Q: What does HSE06 give for Rh3Al5 in No. 42?
A: The electronic DOS in a window of about ±0.2 eV centered on the Fermi energy is 0.322 states/eV per atom.